Simulation summary

HF/trifluoroacetic acid at 240 °C and 5000 Pa was studied in B3LYP-D3(BJ) (remark: the pressure is the additive's, beside 1,000 Pa of HF), where its transition state energy ETS with the helper molecule on nitride equals -0.45 eV and its co-reactant-assisted TS energy on oxide equals 0.26 eV.